First-principles data

We ran DFT-PBEsol on Pd at the Si position in fluorite-type CoSi2 (site fraction 1/32) (remark: doubtful) and found that its ΔE_sub is 1.47 eV. We ran DFT-HSE06 on W substituting for Ti in TiVRu (I4mm) (1 in 9) and found that its N(E) within ~0.4 eV of EF is 0.329 states/eV per atom. We ran vdW-DF2 on the (11-20) surface of Pb3CdSnS5 (R3m) (6.1 Å slab) and found that its electron affinity χ is 4.53 eV. We ran rMS-RPBEl on LiVF4 (Cmmm) and found that its calculated bandgap is 0.73 eV. We ran DFT-r2SCAN on ordered ScGa2Al0.5In0.5O6 (C2) and found that its average electron effective mass is 0.36 m_e. We ran r²SCAN-L on a neutral Ga vacancy defect (site 3 of 3) in Y2PdCu3Ga4 (P-4m2) (calculated in a cell of 30 atoms) and found that its N(E) within ~0.4 eV of EF is 0.496 states/eV per atom. We ran DFT-HSE06 on CoPtNiAl (R3m) (remark: doubtful: it includes the strain energy of another functional's geometry) and found that its enthalpy of formation is -0.30 eV per atom. We ran DFT-PBEsol on the (100) surface of BaNbRhAs2 (I-4m2) (8.2 Å film) and found that its electron work function is 3.81 eV. We ran DFT (LDA) on Si at the P position (next to 4 Al) in In3Al3P2As4 (P3m1) (site fraction 1/6) (remark: doubtful: it includes the strain energy of another functional's geometry) and found that its ΔE_sub is 1.98 eV. We ran DFT-r2SCAN on a neutral In vacancy defect (4-fold site) in MgSnIn4Se8 (R3m) (calculated in a cell of 28 atoms) and found that its N(E) within ~0.4 eV of EF is 0.096 states/eV per atom. When the (100) surface of CsLiMgS2 (I-4m2) (8.3 Å slab) is calculated with HSEsol, the electron affinity χ is 1.79 eV. We ran r²SCAN+D3(BJ) on Sr at the Na position in Na2H6PtO6 (P-3) (16.7% Sr-doped) and found that its a is 5.851 Å, its unit-cell parameter c is 4.555 Å, its average nearest-neighbor distance at the 6-coordinate dopant site is 2.459 Å and its relative variation of the volume per atom is 3.469 %. When the (010) surface of Cu2SiS3 (Fdd2) (5.5 Å film) is calculated with DFT-PBEsol, the surface energy σ is 0.43 J m-2. We ran DFT-PBEsol on Zn at the Mo position in A15 Mo3Pt (Pm-3n) (site fraction 1/24) and found that its N(E) within ~0.4 eV of EF is 0.952 states/eV per atom. When a neutral S vacancy defect (site 3 of 4) in ordered Cd0.25Zn0.75S (Cm) (32 atoms per supercell, pure elements as reference) is calculated with DFT-PBEsol, the formation energy E_f is 3.92 eV. We ran DFT-PBEsol on the (110) surface of MnCo4 (I4/m) (11.6 Å film) (remark: doubtful) and found that its surface energy σ is 3.30 J m-2. When the (11-20) surface of ordered CaCuAs0.5Sb0.5 (P-6m2) (6.4 Å slab) is calculated with DFT-r2SCAN, the surface energy σ is 1.02 J m-2. When the (0001) surface of D024 TiNi3 (6.2 Å slab) is calculated with DFT (LDA), the N(E) within ~0.2 eV of EF is 1.267 states/eV per atom. When the (101) surface of CaWO4 (I41/a) (9.5 Å film) is calculated with DFT-HSE06, the surface energy σ is 0.56 J m-2. We ran DFT-HSE06 on a film, in (110) orientation, of Sn3AsTe2 (thickness ≈ 12 Å, indices referred to the ordered cell, Ti substituted for the outermost Sn) and found that its calculated bandgap is 0.00 eV. When the (10-10) surface of Y3Rh2NiIn3 (P-62m) (19.3 Å slab) is calculated with DFT-PBEsol, the N(E) within ~0.2 eV of EF is 0.651 states/eV per atom. When the (11-20) surface of LaAlSi2 (P-3m1) (6.2 Å slab) is calculated with DFT-PBEsol, the electron work function is 3.88 eV. We ran LDA+SOC on the (111) surface of L12 UIr3 (6.9 Å slab) and found that its surface energy σ is 2.58 J m-2. When ordered ZnSe0.25S0.25Te0.5 (I-4) is calculated with Stillinger-Weber (force field), the volume per atom is 24.9 A^3/atom. We ran r²SCAN+SOC on a neutral Zn vacancy defect in RhPt2Zn (Cmmm) (calculated in a cell of 32 atoms) and found that its N(E) within ~0.4 eV of EF is 0.759 states/eV per atom. When the (010) surface of LuSeO3F (P21/m) (6.9 Å slab) is calculated with DFT-HSE06, the valence band maximum below the vacuum level is 7.56 eV. We ran HSE12s on the (0001) surface of Rh3In4 (R-3m) (14.5 Å slab) and found that its calculated bandgap is 0.00 eV. We ran DFT-HSE06 on N at the O position (3-fold site) in a sheet of MnTeMoO6 (site fraction 1/24) (remark: not the ground state; doubtful) and found that its valence band maximum below the vacuum level is 6.78 eV. When Fe at the Zr position in ZrGeO4 (C2/c) (site fraction 1/4) is calculated with PBEsol+DMFT, the max. long-lived d moment (PM state) is 4.062 μB and the instantaneous d-shell moment (maximum over sites) is 4.164 μB. When P at the Sb position (site 3 of 3) in Ga2AlAsSb2 (P2) (site fraction 1/8) is calculated with DFT-r2SCAN, the ΔE_sub is -0.48 eV. When Ca4MnHgO6 (C2/m) is calculated with r²SCAN50, the net magnetic moment μ is 0.42 Bohr magnetons per atom. When Cd at the Al position in Ag3Al (C2/m) (site fraction 1/8) is calculated with DFT-r2SCAN, the a is 5.766 Å, the b-axis lattice constant is 5.759 Å, the unit-cell parameter c is 8.594 Å, the average nearest-neighbor distance at the 12-coordinate dopant site is 2.919 Å and the relative variation of the volume per atom is 1.047 %.